r²SCAN+rVV10 with HSE06 band edges predicts that I-42d CuBS2(101) on Fm-3m MgS(100) has a valence band discontinuity ΔEv (positive if higher in the film) of 1.24 eV and a conduction band discontinuity ΔEc (positive if higher in the film) of 0.146 eV.
r²SCAN+rVV10 with HSE06 band edges gives Pnna SnWO4(010) on Pca21 HfO2(210) a valence band discontinuity ΔEv (positive if higher in the film) of 2.17 eV and a conduction band discontinuity ΔEc (positive if higher in the film) of -2.09 eV.
r²SCAN+rVV10 predicts that Fm-3m NiSi2(111)/Ia-3 Sc2O3(110) has a shortest interfacial contact distance of 1.70 angstrom and an interface dipole Δ of 2.22 eV.
r²SCAN+rVV10 with HSE06 band edges predicts that Pnnm Ti2Se(100) on a P-4m2 HgCdTe2(100) [zincblende (110)] substrate (remark: this method failed a lab check: a barrier's change between two metals on one substrate) has an n-SBH of -0.431 eV and a p-SBH of 0.864 eV.
r²SCAN+rVV10 predicts that I4/mcm CuAl2(101)/P-4m2 AlInP2(100) [zincblende (110)] has a shortest interfacial contact distance of 2.32 angstrom and an interface dipole Δ of 0.0676 eV.
r²SCAN+rVV10 gives Pm-3m ThRh3(110)/P6_3/mmc SrCuAs(10-12) a shortest interfacial contact distance of 2.40 angstrom and an interface dipole Δ of 1.03 eV.
r²SCAN+rVV10 with HSE06 band edges predicts that Fm-3m SrF2(111) on F-43m InP(111)B, fit 2 has a valence band discontinuity ΔEv (positive if higher in the film) of -5.24 eV and a conduction band discontinuity ΔEc (positive if higher in the film) of 2.44 eV. As measured, the interface of SrF2 with InP has a valence band offset of 6.4 eV (in size, (001) face, photoemission) and a conduction band offset of 3.46 eV (in size, (001) face, photoemission).
r²SCAN+rVV10 with HSE06 band edges gives a bilayer with CH on top of HgI2 (remark: this method failed a lab check: barrier for holes) a valence band discontinuity ΔEv (positive if higher in the bottom layer) of -1.09 eV.
r²SCAN+rVV10 gives P63/mmc Ti2AlN(10-10) on R-3m PtCoO2(01-12) an ideal work of separation (W_sep) of 2.32 J/m^2, a shortest interfacial contact distance of 1.96 angstrom and a contact potential difference (CPD) of -0.976 eV.
HSE06 + spin-orbit coupling gives In0.625Al0.375As0.3125P0.6875/MgS0.6875Se0.3125 on GaAs(110) (remark: this method failed a lab check: barrier for electrons) a conduction band discontinuity ΔEc (positive if higher in the second layer) of 0.342 eV.
r²SCAN+rVV10 predicts that Pnma Bi2S3(100) on Cmce P(010) has an ideal work of separation (W_sep) of 0.267 J/m^2, a shortest interfacial contact distance of 3.05 angstrom and an interface dipole Δ of -0.0336 eV.
r²SCAN+rVV10 predicts that Fm-3m SrF2(111)/P4_2/nmc HfO2(100), lattice match 2 has an ideal work of separation (W_sep) of 1.32 J/m^2, a shortest interfacial contact distance of 2.14 angstrom and an interface dipole Δ of -0.524 eV.
r²SCAN predicts that hexagonal TiP [P6_3/mmc] has an average volume per atom of 15.5 A^3/atom.
r²SCAN+rVV10 with HSE06 band edges gives Ima2 Ba2In2O5(100) on top of Fd-3m Si(100) a valence band discontinuity ΔEv (positive if higher in the film) of -1.66 eV and a conduction band discontinuity ΔEc (positive if higher in the film) of -0.595 eV.
r²SCAN+rVV10 gives P4/nmm SnO(001)/P2/c Lu2WO6(100) an ideal work of separation (W_sep) of 0.577 J/m^2, a shortest interfacial contact distance of 2.73 angstrom and an interface dipole Δ of 0.289 eV.
r²SCAN+rVV10 gives Pm-3m FeRh(110)/I4/mmm XeF2(101) (remark: this method failed a lab check: work of separation) an ideal work of separation (W_sep) of 2.56 J/m^2.
r²SCAN predicts that a Pt3Hf/a-HfSiO4 stack (remark: a learned potential made the glass; this method failed a lab check: effective work function on HfO₂) has an effective work function (EWF) of 4.96 eV.
r²SCAN+rVV10 predicts that Pmmn Ag3Sn(100) on Cmcm KCuO2(110) (remark: this method failed a lab check: work of separation) has an ideal work of separation (W_sep) of 0.479 J/m^2.
r²SCAN+rVV10 with HSE06 band edges gives a bilayer with ZrNI on top of W0.25Mo0.75S2 (remark: this method failed a lab check: barrier for holes) a valence band discontinuity ΔEv (positive if higher in the bottom layer) of -0.743 eV.
r²SCAN+rVV10 gives R-3m RbLaO2(0001) on C2/c BiVO4(110) an ideal work of separation (W_sep) of 0.464 J/m^2, a shortest interfacial contact distance of 2.76 angstrom and an interface dipole Δ of -2.08 eV.
r²SCAN+rVV10 with HSE06 band edges predicts that a bilayer with PdS2 on top of MoSeS has a conduction band discontinuity ΔEc (positive if higher in the top layer) of 0.333 eV.
r²SCAN+rVV10 gives F-43m CdSe(110)/Fm-3m Rb2O(110), lattice match 2 an ideal work of separation (W_sep) of 0.785 J/m^2, a shortest interfacial contact distance of 2.08 angstrom and an interface dipole Δ of 2.35 eV.
r²SCAN+rVV10 gives P-4m2 Ga2AsP(100) [zincblende (110)]/C2/m Ga2O3(100) an ideal work of separation (W_sep) of 0.621 J/m^2, a shortest interfacial contact distance of 2.00 angstrom and an interface dipole Δ of 0.325 eV.
r²SCAN+rVV10 with HSE06 band edges predicts that P6_322 BaAl2O4(0001) on top of P6_3/mmc MgMoN2(0001) has a valence band discontinuity ΔEv (positive if higher in the film) of -5.00 eV and a conduction band discontinuity ΔEc (positive if higher in the film) of -0.649 eV.